| formula | symmetry | case | theory | remark | result |
|---|---|---|---|---|---|
| hexagonal GaN | - | Al_{Ga}-P_{N}, net spin 1 μB at charge +1 and 0 μB at charge 0 | HSE06 | the pair isn't bound at some charges; such values missed their lab check | 1D effective phonon energy ħΩ, charge +1, +1/0 CCD 34 meV; relaxation energy in charge state 0, from the equilibrium geometry of charge state +1 0.46 eV; HR factor, q = 0, starting at the q = +1 geometry 9.2; 1D effective phonon energy ħΩ, charge 0, +1/0 CCD 41 meV; full width at half maximum of the emission band at 0 K for electron capture at charge +1 0.39 eV |
| tetragonal SrTiO3 | I4/mcm | Cd on Ti's site, net spin 0 μB at charge 0 and 1 μB at charge -1 | HSE06 | one charge is never the lowest (negative U); one vibration describes it poorly; depends on the cell's size; may include a distortion of the host itself; such values missed their lab check | 1D effective phonon energy ħΩ, charge 0, 0/-1 CCD 66 meV; 1D effective phonon energy ħΩ, charge -1, 0/-1 CCD 33 meV |
| ZB GaAs | - | Au_{Ga}, net spin 3 μB at charge +1 and 2 μB at charge 0 | r²SCAN | the spin is unsure; one charge would lose its carrier to a band; such values missed their lab check | 1D effective phonon energy ħΩ, charge +1, +1/0 CCD 10 meV; relaxation energy in charge state 0, from the equilibrium geometry of charge state +1 0.12 eV; HR factor, q = 0, starting at the q = +1 geometry 9.8; 1D effective phonon energy ħΩ, charge 0, +1/0 CCD 11 meV; full width at half maximum of the emission band at 0 K for electron capture at charge +1 0.09 eV |
| cubic GaSb | - | Vac_{Sb}, net spin 1 μB at charge 0 and 0 μB at charge -1 | r²SCAN | one charge is never the lowest (negative U); the same atoms are lower as another defect; one vibration describes it poorly; such values missed their lab check | 1D effective phonon energy ħΩ, charge 0, 0/-1 CCD 7 meV; HR factor, q = -1, starting at the q = 0 geometry 44; 1D effective phonon energy ħΩ, charge -1, 0/-1 CCD 9 meV |